Computed values

Cs2Al2OSe3 (P-1) by DD-r2SCANH with spin-orbit coupling -> computed E_gap 5.13 eV
BaSrHgSn (P4/nmm) by r2SCAN -> ρ 6.47 g cm⁻³, E_hull (compound itself excluded from the hull) -5 meV per atom, E_coh 2.64 eV per atom
MgScCrS4(121) surface (Imma) by r2SCAN (remark: may be polar) -> surface energy per unit area 0.80 J/m2
SiPS (Pnma), temperature: 300 by Boltzmann equation in PET-MAD, on a structure that the potential relaxed and DFT didn't -> proportion of lattice thermal conductivity due to interband phonon tunnelling at room temperature (Boltzmann transport, machine-learned interatomic potential) 0.73 %, 4ph share of the total scattering rate of heat-carrying phonons at room temperature (phonon BTE with an ML potential) 6.5 %, phonon mean free path at which the normalized cumulative κ_L reaches 0.5 (BTE with an MLFF, T = 300 K) 90.5 nm, 300 K lattice thermal conductivity (LTC) along a from the Peierls–Boltzmann equation using a machine-learned potential 6.31 W/m·K, MLIP-based phonon thermal conductivity in the b direction at room temperature from Boltzmann transport theory 43.93 W/m·K, phonon thermal conductivity along the c axis at room temperature from the BTE with an ML potential 9.63 W/m·K
AsP (Cmc21) by r2SCAN+D4 -> formation enthalpy 0.04 eV per atom
Au3NbTe4 (P-43m), temperature: 900, carriers: electrons, doping: 19 by r2SCAN -> n-type power factor anisotropy at 900 K (AMSET, best-axis peak over worst-axis value at the same doping) 1.0, peak dimensionless figure of merit for electron carriers at 900 K with an assumed phonon thermal conductivity κ_ph 1.36, CBM deformation potential E_def 0.9 eV, ε_∞ used in AMSET 10.2
Li2La2PdPt3O8(211) surface (Pmm2) by r2SCAN -> surface energy per unit area 1.15 J/m2
Ca2TiNbO6 (P21/c) by r2SCAN+rVV10, from the Fermi surface -> average unscreened plasma frequency 3.19 eV
LiPtCu6 (Fm-3m) by r2SCAN -> bulk modulus 152 GPa
CdAlSiAs3 (P21) by r2SCAN -> ρ 4.59 g cm⁻³, E_hull (compound itself excluded from the hull) 16 meV per atom, E_coh 3.32 eV per atom
Ag2NiGa2Te5 (C2) by r2SCANh -> net magnetic moment μ 0.00 μ_B/atom
Zn2Ga10SiAs2Te13 (P1) by r2SCAN+rVV10 -> computed E_g^dir 1.07 eV
YAlSi2O4N2 (C2/c), temperature: 300 by r2SCAN -> lattice thermal conductivity along the most conductive direction at room temperature (BTE, r2SCAN) 13.51 W/m·K, mean κ_lat at room temperature with no phonon–isotope scattering (r2SCAN phonon BTE) 10.93 W/m·K, r2SCAN BTE 4ph share of heat-carrying phonon scattering at room temperature 3.2 %, r2SCAN BTE mean free path Λ_50 at 50% thermal conductivity accumulation at room temperature 54.7 nm, κ_lat along the a axis at room temperature from the phonon Boltzmann equation in r2SCAN 10.33 W/m·K, b-axis lattice thermal conductivity at room temperature from the Boltzmann transport equation with r2SCAN 9.57 W/m·K
Ni5Al6O14 (C2/m) by Boltzmann equation in r2SCAN -> off-diagonal fraction κ_OD/κ_L at room temperature (BTE, r2SCAN) 4.17 %, average frequency-normalised phonon linewidth at room temperature (Boltzmann transport, r2SCAN) 1.13 %
Zr2TiO3 (P-62m) by r2SCAN+U -> bulk modulus 212 GPa
LiPtSb (P63/mmc) by r2SCAN -> ρ 10.13 g cm⁻³, E_hull (compound itself excluded from the hull) 87 meV per atom, E_coh 3.90 eV per atom, density of states at the Fermi energy 0.31 per eV per atom
Cs3CoO4 (P213) by r2SCAN+U -> net magnetic moment μ 0.00 μ_B/atom
TaReP2(10-12) surface (P-6m2) by r2SCAN -> surface energy per unit area 1.62 J/m2
HfTi4N5 (I4/mmm) by r2SCAN -> ρ 7.31 g cm⁻³, E_hull (compound itself excluded from the hull) 29 meV per atom, E_coh 6.81 eV per atom, density of states at the Fermi energy 0.43 per eV per atom
RuCuAl3 (P3m1) by r2SCAN -> elastic shear modulus 75 GPa, Young's modulus 190 GPa
HgZn2S3 (Fdd2) by AMSET without the carriers' screening of phonons (r2SCAN's bands fitted to HSE06's, with spin-orbit coupling) -> Fröhlich scattering fraction for electrons in the impurity-free crystal at 600 K 97 %, n-type power factor anisotropy at 600 K (AMSET, best-axis peak over worst-axis value at the same doping) 1.1, maximum n-type power factor along the best axis at 600 K (AMSET) 3.3 μW/(cm K²), electrical conductivity at an electron concentration of 10¹⁹ cm⁻³ and 600 K (AMSET) 92 S/cm, μ_n from AMSET at 600 K and 10¹⁹ electrons/cm³ 58 cm2/V·s
Ba3Si4P6 (P21/m) by r2SCAN+rVV10 -> ρ 3.77 g cm⁻³, E_hull (compound itself excluded from the hull) -1 meV per atom, E_coh 4.46 eV per atom
FeOsO4 (I41md) by r2SCAN+U -> computed E_gap 0.15 eV
Sr3Fe2Si3O12 (Ia-3d) by r2SCAN+U -> ρ 4.56 g cm⁻³, E_hull (compound itself excluded from the hull) 46 meV per atom